Q: What does GAM give for a neutral tantalum monovacancy (next to 1 Al, 12 Cr and 3 Ta) in Al1 Cr7 Ta3 V1 (P3m1, No. 156) (36-atom supercell, referenced to the pure elements) (remark: doubtful: it includes the strain energy of another functional's geometry)?
A: The formation energy is 7.35 eV.

Q: What does DFT-HSE06 give for a neutral Sn-on-Se antisite in SnSSe (C2) (36-atom cell, from the pure elements) (remark: doubtful: it includes the strain energy of another functional's geometry)?
A: The formation energy is 1.28 eV.

Q: What does DFT-PBEsol give for a neutral P vacancy in Na2Li2SrP2 (R-3m) (49-atom cell, from the pure elements)?
A: The formation energy is 3.35 eV.

Task: estimate the DFT-r2SCAN result for a neutral magnesium-on-iron antisite defect in Fe3 Mg2 P1 (R-3m, No. 166) (24-atom supercell, referenced to the pure elements) (remark: not the ground state).
Answer: formation energy 0.79 eV

Task: estimate the MS0 result for a neutral nickel-on-copper antisite defect in Al3 Cu1 Ni4 (P4/mmm, No. 123) (32-atom supercell, referenced to the pure elements) (remark: doubtful: it includes the strain energy of another functional's geometry).
Answer: formation energy 0.24 eV

Q: What does AM05 give for a neutral aluminum-on-gallium antisite defect in Al6 Co1 Ga2 (P31m, No. 157) (54-atom supercell, referenced to the pure elements) (remark: doubtful: it includes the strain energy of another functional's geometry)?
A: The formation energy is 0.34 eV.

Task: estimate the DFT (LDA) result for a neutral native oxygen interstitial in calcite-type iron borate (40-atom supercell, referenced to the pure elements) (remark: doubtful: it includes the strain energy of another functional's geometry).
Answer: formation energy 2.21 eV

Q: What does r²SCAN+rVV10 give for a neutral aluminum monovacancy (site 4 of 4) in Al5 Ga2 In1 N8 (Pmm2, No. 25) (32-atom supercell, referenced to the pure elements)?
A: The formation energy is 7.82 eV.

Q: What does DFT-r2SCAN give for a neutral V-on-Ag antisite in RbAg2FeV2O8 (P-3) (42-atom cell, from the pure elements) (remark: not the ground state; doubtful)?
A: The formation energy is -2.51 eV.

Task: estimate the DFT (LDA) result for a neutral magnesium monovacancy in Cu1 Ga1 Mg3 Y3 Zn1 (P3, No. 143) (27-atom supercell, referenced to the pure elements) (remark: doubtful: it includes the strain energy of another functional's geometry).
Answer: formation energy 1.92 eV

Q: What does DFT-HSE06 give for a neutral Ca vacancy in CaCO3 (P-1) (30-atom cell, from the pure elements) (remark: doubtful: it includes the strain energy of another functional's geometry)?
A: The formation energy is 10.98 eV.

Task: estimate the rVV10 result for a neutral Al-on-In antisite in InAlS2 (Pnma) (32-atom cell, from the pure elements).
Answer: formation energy 0.63 eV